According to DFT-r2SCAN, a (10-10) slab of hexagonal Lu2Fe3Ru (P63/mmc) has a workfunction of 3.17 eV. At the DFT-r2SCAN level, a (001) slab of orthorhombic CoNiB (Pnma) shows a workfunction of 4.62 eV.